Relaxed structures from a DFT study of As on Ga's site next to Sn on Ga's site in GaAs (F-43m)

They can include metastable forms, forms that only their symmetry keeps from distorting, and reference structures, such as a clean host or a free molecule. Many lattices were held, and may come from another functional. Learned potentials proposed many of the starting structures, and made any amorphous part.

A supercell with the defect (109 As, 106 Ga and 1 Sn atoms, charge +1), relaxed in r2SCAN:
216
Lattice="0 0 -17.0037 17.0042 0 0 0 -17.0043 0" pbc="T T T"
Ga 11.309 -16.978 -16.964
Ga 8.5 -14.163 -17.001
Ga 0.005 -11.332 -16.999
Ga 5.665 -11.339 -17.002
Ga 2.84 -8.504 -17.001
Ga 8.51 -8.51 -17.002
Ga 0.017 -5.687 -16.987
Ga 5.696 -5.695 -16.993
Ga 5.679 -0.006 -16.993
As 0.792 -0.788 -16.212
As 7.087 -15.585 -15.585
As 12.76 -15.548 -15.612
As 4.242 -12.761 -15.587
As 9.917 -12.748 -15.587
As 15.563 -12.741 -15.606
As 1.418 -9.915 -15.586
As 7.084 -9.921 -15.586
As 12.751 -9.916 -15.587
As 4.255 -7.089 -15.584
As 9.92 -7.084 -15.586
As 15.587 -7.09 -15.584
As 1.422 -4.258 -15.582
As 7.09 -4.253 -15.584
As 12.759 -4.251 -15.577
As 4.26 -1.419 -15.582
As 9.909 -1.418 -15.577
As 1.475 -15.527 -15.53
As 15.534 -1.468 -15.522
Ga 8.498 -17 -14.159
Ga 14.141 -16.939 -14.158
Ga 5.676 -14.165 -14.168
Ga 11.335 -14.16 -14.172
Ga 16.944 -14.141 -14.161
Ga 2.832 -11.334 -14.172
Ga 8.502 -11.332 -14.168
Ga 14.166 -11.33 -14.171
Ga 0.003 -8.504 -14.164
Ga 5.67 -8.506 -14.166
Ga 11.334 -8.503 -14.169
Ga 2.84 -5.677 -14.164
Ga 8.506 -5.669 -14.166
Ga 14.171 -5.683 -14.161
Ga 5.676 -2.837 -14.165
Ga 11.336 -2.83 -14.167
Ga 2.9 -16.985 -14.104
Ga 16.991 -2.899 -14.101
As 9.923 -15.584 -12.755
As 1.417 -12.761 -12.762
As 7.088 -12.749 -12.753
As 12.752 -12.748 -12.754
As 4.252 -9.924 -12.752
As 9.918 -9.917 -12.753
As 15.588 -9.921 -12.753
As 7.086 -7.085 -12.752
As 12.75 -7.09 -12.751
As 4.252 -4.251 -12.752
As 9.924 -4.251 -12.752
As 12.763 -1.415 -12.76
As 4.298 -15.569 -12.706
As 15.587 -15.584 -12.735
As 1.42 -7.089 -12.749
As 15.573 -4.297 -12.705
As 1.422 -1.419 -12.744
As 7.088 -1.419 -12.748
Ga 2.836 -14.165 -11.328
Ga 8.505 -14.169 -11.337
Ga 14.162 -14.158 -11.329
Ga 0.003 -11.339 -11.339
Ga 5.67 -11.337 -11.334
Ga 11.334 -11.332 -11.337
Ga 2.838 -8.506 -11.334
Ga 8.502 -8.501 -11.335
Ga 14.173 -8.505 -11.337
Ga 0.011 -5.695 -11.308
Ga 5.669 -5.669 -11.335
Ga 11.338 -5.671 -11.334
Ga 2.839 -2.837 -11.328
Ga 8.505 -2.837 -11.334
Ga 14.168 -2.835 -11.328
Ga 0.01 -0.006 -11.325
Ga 5.694 -0.007 -11.31
Ga 11.339 0.002 -11.339
As 1.419 -15.585 -9.917
As 7.094 -15.583 -9.91
As 12.751 -15.585 -9.92
As 4.251 -12.749 -9.916
As 9.917 -12.749 -9.921
As 15.588 -12.749 -9.919
As 1.417 -9.921 -9.921
As 7.084 -9.917 -9.92
As 12.751 -9.915 -9.923
As 4.252 -7.085 -9.918
As 9.918 -7.084 -9.92
As 15.588 -7.099 -9.908
As 1.42 -4.254 -9.914
As 7.085 -4.251 -9.919
As 12.751 -4.251 -9.917
As 4.256 -1.419 -9.916
As 9.92 -1.415 -9.922
As 15.587 -1.417 -9.917
Ga 2.845 -17 -8.506
Ga 14.171 -16.999 -8.508
Ga 0.003 -14.163 -8.504
Ga 5.667 -14.169 -8.499
Ga 11.333 -14.166 -8.509
Ga 2.836 -11.332 -8.502
Ga 8.501 -11.333 -8.504
Ga 14.172 -11.324 -8.51
Ga 0.002 -8.51 -8.494
Ga 5.669 -8.501 -8.502
Ga 11.334 -8.5 -8.505
Ga 2.838 -5.669 -8.498
Ga 8.5 -5.67 -8.504
Ga 14.171 -5.673 -8.506
Ga 0.001 -2.836 -8.504
Ga 5.67 -2.837 -8.499
Ga 11.328 -2.839 -8.508
Ga 8.503 -0.001 -8.501
As 4.249 -15.584 -7.081
As 9.912 -15.581 -7.092
As 15.587 -15.583 -7.089
As 1.416 -12.748 -7.087
As 7.083 -12.749 -7.087
As 12.745 -12.736 -7.102
As 4.251 -9.917 -7.086
As 9.916 -9.915 -7.088
As 15.587 -9.921 -7.082
As 1.418 -7.084 -7.084
As 7.084 -7.084 -7.086
As 12.752 -7.084 -7.088
As 4.252 -4.251 -7.08
As 9.917 -4.251 -7.087
As 15.591 -4.256 -7.089
As 1.427 -1.418 -7.095
As 7.082 -1.415 -7.084
As 12.75 -1.415 -7.097
Ga 0.04 -16.978 -5.696
Ga 5.665 -17.002 -5.666
Ga 2.832 -14.16 -5.67
Ga 8.495 -14.166 -5.671
Ga 14.187 -14.123 -5.703
Ga 0.002 -11.335 -5.666
Ga 5.667 -11.332 -5.67
Ga 11.334 -11.325 -5.671
Ga 2.835 -8.503 -5.67
Ga 8.499 -8.5 -5.67
Ga 14.169 -8.501 -5.673
Ga 0.001 -5.671 -5.664
Ga 5.67 -5.671 -5.666
Ga 11.329 -5.675 -5.675
Ga 14.142 -2.859 -5.7
Ga 2.837 -2.83 -5.668
Ga 8.496 -2.839 -5.676
Ga 11.306 -0.02 -5.698
As 7.084 -15.585 -4.253
As 12.67 -15.499 -4.334
As 4.25 -12.748 -4.253
As 9.903 -12.736 -4.259
As 1.416 -9.915 -4.253
As 7.081 -9.915 -4.253
As 12.75 -9.91 -4.255
As 4.253 -7.09 -4.254
As 9.916 -7.084 -4.252
As 15.588 -7.088 -4.253
As 7.087 -4.251 -4.253
As 12.75 -4.258 -4.254
As 15.636 -1.464 -4.324
As 9.908 -1.415 -4.254
As 1.392 -15.548 -4.245
As 15.584 -12.743 -4.25
As 1.427 -4.251 -4.246
As 4.244 -1.415 -4.242
Ga 2.846 -16.939 -2.863
Ga 11.304 -2.86 -2.862
Ga 8.496 -16.999 -2.833
Sn 14.222 -16.902 -2.782
Ga 5.676 -14.157 -2.842
Ga 16.932 -14.183 -2.794
Ga 11.302 -14.124 -2.817
Ga 2.833 -11.329 -2.839
Ga 8.494 -11.324 -2.833
Ga 14.163 -11.326 -2.842
Ga -0.001 -8.506 -2.832
Ga 5.667 -8.505 -2.831
Ga 11.331 -8.501 -2.835
Ga 2.842 -5.683 -2.833
Ga 8.498 -5.673 -2.834
Ga 14.162 -5.685 -2.842
Ga 16.981 -2.871 -2.833
Ga 5.676 -2.835 -2.836
As 1.482 -1.468 -1.471
As 4.269 -15.584 -1.418
As 9.915 -15.583 -1.417
As 1.398 -12.741 -1.441
As 7.085 -12.749 -1.417
As 12.755 -12.743 -1.42
As 4.251 -9.921 -1.416
As 9.922 -9.921 -1.417
As 15.587 -9.921 -1.418
As 1.42 -7.09 -1.417
As 7.095 -7.099 -1.417
As 12.752 -7.088 -1.416
As 4.299 -4.297 -1.431
As 9.915 -4.257 -1.414
As 15.589 -4.28 -1.415
As 12.681 -1.465 -1.368
As 7.087 -1.417 -1.417
As 15.811 -15.648 -1.193
Ga 14.211 -14.183 -0.072
Ga 2.843 -14.141 -0.061
Ga 11.339 -11.335 0.002
Ga 14.172 -8.506 -0.001
Ga 11.34 -5.671 0.001
Ga 2.903 -2.899 -0.013
Ga 14.172 -2.871 -0.023
Ga 8.5 -2.836 0.001
